Simulation summary

ωB97M-V/C-PCM//B3LYP-D4 gives the aqueous cleavage of the Si-H bond of Si(SiH3)F2-H (a cluster model of silicon) by HF2⁻ with NH4⁺ (3 further explicit waters, etchant at 1 mol/L, its parts already together, associative path) (remark: this method missed its lab check; no saddle was found, so a constrained structure stands in for it) a G(TS1) − G(separated reactants) for Si–F formation at 25 °C of 32.7 kJ/mol.
ωB97M-V/SMD//B3LYP-D4 gives cleavage of Si-O in Si(CH₂OH)(OH)₂-OSiH₃(aq) under acid hydrolysis by H₃O⁺, cluster model of a low-k dielectric film or silane monolayer (1 M etchant, 3 more waters treated explicitly, associative channel) (remark: this method missed its lab check; in ωB97M-V/SMD it lies below a neighboring minimum, so is no barrier from that side; probably too high, as the hydronium must stay beside the bond) a ΔG‡(TS1) relative to separated reactants (Si–O formation + 2 H transfers, 25 °C) of 77.3 kJ/mol and a Gibbs free energy ΔG at 25 °C of the second transition state, in which the Si–O bond breaks and H is transferred, referenced to infinitely separated reactants of 76.7 kJ/mol.
r²SCAN-D4/SMD//B3LYP-D4 gives the aqueous cleavage of the Si-N bond of Si(OH)3-N(SiH3)2 (a cluster model of silicon nitride) by H2O2 (keeping its O-O bond) (3 further explicit waters, etchant at 1 mol/L, associative path) (remark: this method missed its lab check; in ωB97M-V/SMD it lies below a neighboring minimum, so is no barrier from that side) a Gibbs free energy of the first transition state (Si-O bond formation and H transfer) relative to the separated reactants at 25 °C of 62.0 kJ/mol.